Simulation summary

Compound, Space group, System, Method, Remark, Result
hexagonal Hf5In(10-10), No. 189, 14.1 Å thick layer, DFT (r2SCAN), -, mean nearest-neighbor separation 3.036 Å; extent of the slab's atomic coordinates along the surface normal 12.37 Å; minimum atomic pair distance r_min 2.961 Å
monoclinic Cs7NaTe8, No. 8, -, DFT (PBEsol), -, calculated density 4.920 g/cm³; mean nearest-neighbor separation 3.221 Å; unit cell dimension a 12.21 Å; b lattice parameter 9.953 Å; cell length c 10.97 Å; cell angle beta (conventional cell) 92.34 °
chalcopyrite copper indium diselenide, -, "As substituting for Se, 1 out of 16", SevenNet-0 (machine-learned potential), -, ΔE_sub 0.8 eV
trigonal MgHgZnSe3, No. 156, "Tl substituting for Hg, 1 out of 4", DD-RSH-CAM, -, theoretical E_LUMO − E_HOMO 0.000 eV
monoclinic CaMg5Sn6(010), No. 12, 14.3 Å thick layer, hybrid DFT (HSE06), -, theoretical bandgap 0.0 eV
SiC (silicon carbide), -, 2D slab, hybrid DFT (HSE06), -, unit cell dimension a 3.074 Å; thickness excluding van der Waals radii 0.000 Å
rhombohedral ScPd3Au3, No. 148, -, hybrid DFT (HSE06), doubtful: it includes the strain energy of another functional's geometry, ΔEf -0.6 eV atom⁻¹
tetragonal Pt8Ga, No. 139, "Ag substituting for Pt (next to 2 Ga and 10 Pt), 1 out of 24", DFT (PBEsol), -, DOS within ~0.4 eV of EF 0.929 states/eV per atom
ZrTa2C3, C2/c, "(010) surface, 14.3 Å film", DFT (r2SCAN), -, mean nearest-neighbor separation 2.188 Å; extent of the slab's atomic coordinates along the surface normal 12.79 Å; minimum atomic pair distance r_min 2.074 Å
TaPd2, Immm, "As substituting for Pd, 1 in 18", OFR2, -, DOS within ~0.4 eV of EF 0.540 states/eV per atom
tetragonal TiV2Cr(110), No. 123, 4.1 Å thick layer, DFT (r2SCAN), -, surface energy γ 2.4 J/m²
monoclinic NbMoAl6(010), No. 12, 9.7 Å thick layer, DFT (PBEsol), -, surface energy γ 1.9 J/m²
hexagonal Ti2Pd2InGa, No. 187, "neutral Ga antisite on the In site, 36-atom supercell", r2SCAN+SOC, -, DOS within ~0.4 eV of EF 0.689 states/eV per atom
MgZr2, -, "film with its surfaces parallel to the (10-11) planes, ≈14-Å-thick layer", DFT (PBEsol), -, work function Φ 3.9 eV
trigonal CsLiZrF6(11-20), No. 149, 8.2 Å thick layer, DFT (PBEsol), -, surface energy γ 0.5 J/m²
Sc2MnGe2, P4/mbm, "(100) surface, 13.0 Å film", DFT (PBEsol), not the ground state, work function Φ 3.5 eV
monoclinic SnPb5SeTeS4, No. 6, -, hybrid DFT (HSE06), -, average volume per atom 29 A^3/atom
orthorhombic Y2Ir4RhB4, No. 69, "C substituting for B, doped with 8.33% carbon", DFT (PBEsol), "doubtful: the average over energy may be far from the value at the Fermi level itself, and can even change the other way", DOS within ~0.4 eV of EF 0.295 states/eV per atom
tetragonal CrGeO4, No. 109, -, r2SCAN+rVV10, -, DOS within ~0.4 eV of EF 0.159 states/eV per atom; spin polarization around the Fermi energy 99.08 %; highest spin moment of any atom 1.897 Bohr magnetons
tetragonal SrIr2In2, No. 139, -, DFT-LDA, -, DOS within ~0.2 eV of EF 0.454 states/eV per atom
monoclinic MgTl2Cl4, No. 12, -, DFT (PBEsol), without LO-TO splitting, highest-frequency Γ mode without LO–TO splitting 282 cm^-1
CrZn4, -, "(110) film, about 13 Å thick ({210} on the underlying cubic axes), with Cd for the outermost Zn", DFT (PBEsol), doubtful: the result may have an error that comes from the set-up or the analysis, highest spin moment of any atom 3.316 Bohr magnetons
triclinic PdGeSe4, No. 2, "Sb substituting for Ge, 1 out of 6", rev-vdW-DF2, -, DOS within ~0.4 eV of EF 0.372 states/eV per atom
tetragonal TaMoN, No. 129, "La substituting for Ta, doped with 12.5% lanthanum", DFT (r2SCAN), -, unit cell dimension a 3.135 Å; cell length c 7.851 Å; mean dopant–neighbour distance over the 5 closest atoms 2.394 Å; per-atom volume change ΔV/V0 4.263 %
tetragonal HfSn2SiO8, No. 119, "Ga substituting for Si, 1 out of 4", DFT (r2SCAN), -, total spin magnetic moment of the cell 1 Bohr magnetons; highest spin moment of any atom 0.085 Bohr magnetons
Ag8As, I4/mmm, "Zn substituting for Ag (next to 11 Ag and 1 As), 1 in 24", hybrid DFT (HSE06), doubtful: it includes the strain energy of another functional's geometry, ΔE_sub -0.1 eV
cubic MgScCuZn(110), No. 216, 4.5 Å thick layer, hybrid DFT (HSE06), -, work function Φ 3.8 eV
Cd2Zn2SeTe3, C2, "I substituting for Te (site 1 of 2), 1 in 12", r2SCAN+SOC, doubtful: it includes the strain energy of another functional's geometry, ΔE_sub 1.1 eV
tetragonal Mg12PtIn3, No. 123, "neutral Pt interstitial, 32-atom supercell", DFT (r2SCAN), -, largest host-atom relaxation distance 0.911 Å
hexagonal CuIn6Sb2, No. 189, -, DFT-LDA, -, DOS within ~0.2 eV of EF 0.471 states/eV per atom
Ba2GaAsP, Pmmn, "(100) surface, 6.4 Å film", WC, -, DOS within ~0.2 eV of EF 0.371 states/eV per atom
monoclinic CuSO4 (copper(II) sulfate), No. 11, -, rVV10, not the ground state, theoretical bandgap 0.3 eV